First-principles data

With vdW-DF-cx, we obtain for Cu3CaSi2 (space group No. 12) (remark: doubtful: it includes the strain energy of another functional's geometry) a total-energy difference E − E_P6/mmm of -63.50 meV/atom.
With HSE06 hybrid DFT, we obtain for ZnNi6Zr (space group No. 187) (cell parameters taken from TiNi6Zn) a computed energy gap of 0.00 eV.
Calculations on Ti5C2N3 (space group Immm) (+3% biaxial strain in the (001) plane) with HSE06 hybrid DFT yield an atomic volume of 10.0 Å³/atom.
With BLYP, we obtain for Zr2TiV6Mn3 (space group Immm) (+0.5% uniaxial strain along [001]) a DOS near EF (about ±0.4 eV) of 1.078 states/eV per atom.
Calculations on Al2Ga2BAs5 (space group No. 160) (-3.6% uniaxial deformation along [0001]) with SevenNet-0 (machine-learned potential) yield an atomic volume of 21.1 Å³/atom.
With PET-MAD-S 1.6 (machine-learned potential), we obtain for ZrYGe (space group No. 139) a heat of formation of -0.82 eV atom⁻¹.
Calculations on MgSnPbTe3 (space group No. 15) (ordered, space group C2, 71% unlike pairs) with r2SCAN meta-GGA yield an atomic volume of 31.3 Å³/atom.
With DFT (PBEsol), we obtain for Ta4FeP (space group P4/mcc) (-1.2% biaxial strain in the (001) plane) a reflectance at 589 nm of 55.45 %, an index of refraction at 589 nm of 4.379, a k at 589 nm of 3.222, an index of refraction at 193 nm of 2.052 and a k at 193 nm of 2.493.